Computed values

When a top Al atom (originally bonded to 3 O) carrying 3 Cl and 1 TMEDA (the surface has 3 H on its O atoms; TMEDA = tetramethylethylenediamine) on pristine α-Al2O3(0001) (1.37 nm² cell) is calculated with r2SCAN+rVV10 (remark: a state may be metastable), the outward shift of the Al atom is 2.32 Å, the minimum bond length of the Al atom to the surface is 1.77 Å and the N_b(Al–surface), remaining is 1.